Computed values

GGA-PBEsol predicts that Y3Al2InN6 [C2/m] (on the lattice of Y3Sc2InN6) has a computed smallest direct gap of 1.336 eV.